compound & case & method & remark & isotropic hyperfine coupling constant of ¹⁷⁷Hf [MHz] & axial part (A∥ − A_iso)/2 of the ¹⁷⁷Hf hyperfine tensor [MHz] \\
\hline
baddeleyite-type HfO₂ & Cu-N pair (Cuᵢ–N_O), charge +1, spin 1/2, on the O site with 3 Hf at a mean 2.08 Å, about C1 symmetry, nucleus: Hf with 6 O at 2.05 to 2.25 Å, 1 N at 2.10 Å and 1 Cu at 2.52 Å, 2.52 Å from the atom with the most spin & PBEsol on HSE06 geometries & hardly checked against measurements for such a metal; the isotropic part lacks core polarization & -7.23 & 0.33 \\